DFT results

Cd2Zn4STe2Se3 in Cm, #8 | revPBE0 | computed band gap: 2.54 eV